HfMo2N2 [Immm] was studied in PET-OMAD-S (machine-learned potential), where its VRH shear modulus G equals 90.21 GPa, its polycrystalline Young's modulus (Hill) equals 244.5 GPa, its Poisson's ratio (Voigt–Reuss–Hill average) equals 0.355, its v_L (polycrystal) equals 5.966 km s⁻¹, its S-wave velocity of the polycrystalline material equals 2.828 km s⁻¹ and its Debye temperature derived from elastic moduli equals 416.9 K.
Within BEEF-vdW, B2Al2AsSb3 [Fmm2, #42] is found to have a volume per atom of 23 Å³/atom.